Simulation summary

## C<sub>24</sub>H<sub>20</sub>I<sub>2</sub>N<sub>4</sub>O<sub>10</sub> (P-1, #2)
r2SCAN+rVV10 results
nearest neighbours (C–I): 2.10 Å

## Ga<sub>5</sub>Ni<sub>2</sub>Zr<sub>4</sub> (P2/m, #10)
r²SCAN results
permittivity at 633 nm (ε1): 5.4
permittivity at 633 nm (ε2): 23